DFT results

crystal; system; functional; remark; energetically most favorable coverage on a per-molecule basis (out of 3.65, 4.56 and 5.21) [molecules/nm²]
H-capped diamond(111), each top C atom bonded to exactly one H; ordered monolayer of the alkene C10H20 (C-H* + R-CH=CH2 → C-CH2CH2R*, R = octyl); r2SCAN+rVV10 on rev-vdW-DF2 geometries; this kind of calculation missed its lab check; 4.56